{"formula": "BaS·8H2O", "sg": "#38", "xc": "r²SCAN+rVV10", "crystal density [g/cm3]": 2.49, "energy above the convex hull of competing phases [meV per atom]": 31, "cohesive energy E_c [eV per atom]": 3.67}
{"formula": "Cs2TlF5", "sg": "C2/m", "xc": "r²SCAN", "crystal density [g/cm3]": 5.46, "energy above the convex hull of competing phases [meV per atom]": 24, "cohesive energy E_c [eV per atom]": 3.54}
{"formula": "CsPt2Se3", "sg": "#166", "xc": "r²SCAN+rVV10", "crystal density [g/cm3]": 7.54, "energy above the convex hull of competing phases [meV per atom]": -33, "cohesive energy E_c [eV per atom]": 4.28}
{"formula": "As5Te7I", "sg": "Cm", "xc": "r²SCAN+D3", "crystal density [g/cm3]": 5.87, "energy above the convex hull of competing phases [meV per atom]": 28}
{"formula": "RbOH", "sg": "P21/m", "xc": "r²SCAN", "crystal density [g/cm3]": 3.38, "energy above the convex hull of competing phases [meV per atom]": 16, "cohesive energy E_c [eV per atom]": 3.37, "experiment": "density = 3.203 g/cm³ (284 K)"}
{"formula": "TlTaS3", "sg": "#36", "xc": "r²SCAN", "crystal density [g/cm3]": 5.77, "cohesive energy E_c [eV per atom]": 4.70}
{"formula": "SrLaPtH5", "sg": "#187", "xc": "r²SCAN", "crystal density [g/cm3]": 6.08, "energy above the convex hull of competing phases [meV per atom]": 103, "cohesive energy E_c [eV per atom]": 3.51}
{"formula": "Li2CdO2", "sg": "#164", "xc": "r²SCAN+rVV10", "crystal density [g/cm3]": 5.26, "cohesive energy E_c [eV per atom]": 3.78}
{"formula": "ordered Cs1.5Na0.5Pb4O9", "sg": "#194", "xc": "r²SCAN+rVV10", "crystal density [g/cm3]": 6.35, "energy above the convex hull of competing phases [meV per atom]": 66, "cohesive energy E_c [eV per atom]": 3.81}
{"formula": "Tl4GaCl5", "sg": "#79", "xc": "PBE", "crystal density [g/cm3]": 5.21, "energy above the convex hull of competing phases [meV per atom]": 29, "cohesive energy E_c [eV per atom]": 2.76}
{"formula": "TiMo2Sn", "sg": "#131", "xc": "r²SCAN", "crystal density [g/cm3]": 8.89, "energy above the convex hull of competing phases [meV per atom]": 36, "cohesive energy E_c [eV per atom]": 4.95, "DOS at the Fermi level [per eV per atom]": 0.52}
{"formula": "YNi2Ge3", "sg": "#139", "xc": "r²SCAN", "crystal density [g/cm3]": 7.18, "energy above the convex hull of competing phases [meV per atom]": 12, "cohesive energy E_c [eV per atom]": 4.76, "DOS at the Fermi level [per eV per atom]": 0.48}
{"formula": "FeSbSe", "sg": "P21/c", "xc": "r²SCAN", "crystal density [g/cm3]": 7.90, "energy above the convex hull of competing phases [meV per atom]": 137, "cohesive energy E_c [eV per atom]": 3.38, "experiment": "density = 7.65 g/cm³ (arsenopyrite type, 298 K, X-ray density)"}
{"formula": "bismuthinite (Bi2S3)", "sg": "#62", "xc": "r²SCAN", "crystal density [g/cm3]": 6.55, "energy above the convex hull of competing phases [meV per atom]": -83, "cohesive energy E_c [eV per atom]": 3.11, "experiment": "density = 6.78 g/cm³ (orthorhombic, 298 K), cohesive energy = 1393.7 kJ/mol, or 2.8889 eV per atom (298 K, enthalpy of atomisation at 298.15 K)"}
{"formula": "Li2Co3O6", "sg": "C2/m", "xc": "r²SCAN", "crystal density [g/cm3]": 4.99, "energy above the convex hull of competing phases [meV per atom]": 16, "cohesive energy E_c [eV per atom]": 4.71, "DOS at the Fermi level [per eV per atom]": 0.22}
{"formula": "YRu2Be2", "sg": "#139", "case": "spin polarization neglected", "xc": "r²SCAN", "crystal density [g/cm3]": 6.94, "cohesive energy E_c [eV per atom]": 5.04, "DOS at the Fermi level [per eV per atom]": 0.75}